First-principles data

When a sheet of BiInSe3 (+3% biaxial strain in its plane) is calculated with HSE06 (remark: doubtful), the electron affinity is 4.8 eV.
When a sheet of GaSbS3 is calculated with revTPSS, the electron affinity is 4.6 eV.
We ran HSEsol on a 2D sheet of SnGeS₂Se₂ and found that its electron affinity is 5.6 eV.
We ran rev-vdW-DF2 on a 2D sheet of SbTaC₂ (remark: doubtful) and found that its electron affinity is 5.1 eV.
We ran PBE on a 2D sheet of HfSn₃Se₆S₂ (-1.5% biaxial strain in its plane) and found that its electron affinity is 5.5 eV.
When a 2D sheet of InSbSe₃ (on the lattice of BiSbSe3) is calculated with RPBE (remark: doubtful), the electron affinity is 4.9 eV.
When a 2D sheet of Mo₃S₄Se₂ is calculated with r2SCAN, the electron affinity is 4.1 eV.
We ran PBE+U on a 2D sheet of HgNiCl₄ and found that its electron affinity is 4.9 eV.
We ran PBEsol on a sheet of ZrTe2I2 (on the lattice of ThTe2I2) and found that its electron affinity is 4.4 eV.
When a 2D sheet of Sb₂Te₃ is calculated with SCAN, the electron affinity is 4.2 eV.
When a 2D sheet of MoW₃Se₈ is calculated with LAK, the electron affinity is 3.8 eV.
When a sheet of Cr2I2ClBr3 is calculated with SCAN (remark: doubtful), the electron affinity is 4.8 eV.